DFT results

Within GGA-PBE, NbTaC₂ (space group P6̄m2, no. 187) (remark: without LO-TO splitting) is found to have a highest Γ-point phonon frequency of 670 cm^-1.